First-principles data

* surface reaction MoOCl3_ads → MoCl3_ads + O_ads on Mo(110) with 14.3 × 10¹⁴ cm⁻² of preadsorbed Zn, 1.12 nm² cell: rev-vdW-DF2 (remark: this method missed its lab check on clean surfaces' barriers) ETS − EIS, with the adsorbed reactant as initial state 1.72 eV, ETS relative to the gas-phase reactant -0.07 eV, change in transition-state energy from the clean surface, with both energies relative to the gas 4.72 eV
* MgCl2(10-14) surface, reaction Mg(PF3)2* + 2 Cl* → Mg vacancy + MgCl2(PF3)2(g) at a top Mg atom (originally bonded to 5 Cl), 1.56 nm² cell: RPBE//r2SCAN+rVV10 (remark: not checked against measurements; a state may be metastable) desorption energy of the volatile etch product 1.08 eV
* reaction Rh(cod)(Cp)* → Rh(cyclo[CCH2CH2CHCHCH2CH2CH])(Cp)* + H* on Rh(211), cod: 1,5-cyclooctadiene: r2SCAN+rVV10//rev-vdW-DF2 (remark: the same calculation in rev-vdW-DF2 missed its lab check; an adsorbate's ring lies on the surface, and has nearly left its metal; the slab's lower magnetic state isn't used) ETS − EIS, with the adsorbed reactant as initial state 0.33 eV
* decomposition of SiH3Cl* to SiH3* + Cl* over Co/Si-terminated CoSi(100) in the presence of coadsorbed CO (3.4 nm⁻²), 1.17 nm² cell: optB88-vdW//rev-vdW-DF2 (remark: the same calculation in rev-vdW-DF2 missed its lab check on clean surfaces' barriers; the barrier may be too high, as the path starts above the reactants' lowest state; the clean surface's value is doubtful) change in transition-state energy from the clean surface, with both energies relative to the gas 0.03 eV